Simulation summary

Task: estimate the DFT-LDA result for a 2D sheet of ZrSeTe (-2% in-plane biaxial strain).
Answer: electronic density of states near the Fermi level (within about 0.4 eV) 0.283 states/eV per atom

Q: What does GGA-PBE give for a 2D sheet of NbMoSe₄ (remark: doubtful)?
A: The electronic density of states near the Fermi level (within about 0.4 eV) is 0.545 states/eV per atom.

Task: estimate the DFT-LDA result for ordered Sn₀.₃₇₅Si₀.₁₂₅Ge₀.₅ (P-43m).
Answer: electronic density of states near the Fermi level (within about 0.4 eV) 0.074 states/eV per atom

Q: What does r²SCAN give for Te-site Sb (Sb_Te) in a sheet of CuTe (1 out of 16)?
A: The electronic density of states near the Fermi level (within about 0.4 eV) is 0.338 states/eV per atom.